First-principles data

Within vdW-DF2, P substituting for N (4-fold site) in Ba5TaN4F2 (Cm) (1 in 12) (remark: doubtful: it includes the strain energy of another functional's geometry) is found to have a substitution energy of 0.51 eV.

Within HSE06 hybrid DFT, Mg substituting for Pd in PdAl (P213) (1 in 16) (remark: doubtful) is found to have a substitution energy of 1.75 eV.

Within r2SCAN meta-GGA, orthorhombic Na2LiLu3Rh3Sb3 (No. 44) is found to have a density of 9.400 g cm⁻³, a mean nearest-neighbor separation of 2.847 angstrom, a unit-cell parameter a of 4.703 angstrom, a lattice parameter b of 14.11 angstrom, a lattice parameter c of 6.667 angstrom and an average bond length from Li to its 8 closest atoms of 2.845 angstrom.

Within r²SCAN+SOC, a neutral vacancy on the tin sublattice (site 1 of 4) in monoclinic ordered Sn0.4Si0.6 (No. 8) (30-atom host supercell) (remark: doubtful: a label or description may not fit the structure that was computed) is found to have an average DOS within approximately ±0.4 eV of the Fermi level of 0.123 states/eV per atom.

An indium-on-cadmium substitution (next to 1 S, 2 Se and 1 Te) in triclinic ordered CdS0.2Se0.2Te0.6 (No. 1) (1 of 15 replaced) was studied in PET-MAD-S 1.6 (machine-learned potential), where its substitution energy equals 0.52 eV.

The (311) face of cubic Pd3In (No. 221) (3.6 Å slab) was studied in HSE06 hybrid DFT, where its average DOS within approximately ±0.2 eV of the Fermi level equals 0.446 states/eV per atom.

Within DFT-LDA, YCo2P2 (P-3m1) is found to have an average DOS within approximately ±0.4 eV of the Fermi level of 0.684 states/eV per atom.

Within DFT (PBEsol), a neutral vacancy on the titanium sublattice (site 2 of 2) in hexagonal Ti4InN2S (No. 187) (pure-element reservoirs, 32-atom supercell) is found to have a defect formation enthalpy ΔHf of 3.14 eV.

Within DFT-LDA, the (110) surface of ZrTiSi4 (Pmma) (7.6 Å film) (remark: doubtful: it includes the strain energy of another functional's geometry) is found to have an E_surf of 1.96 J/m².

hexagonal Co2PdNi (No. 187) was studied in EAM (force field), where its average volume per atom equals 12.2 Å³ per atom.

Within r2SCAN meta-GGA, rhombohedral TaVMoC2 (No. 160) is found to have an average DOS within approximately ±0.4 eV of the Fermi level of 0.577 states/eV per atom.

Within optPBE-vdW, hexagonal TiTaGe (No. 189) is found to have an average volume per atom of 16.6 Å³ per atom.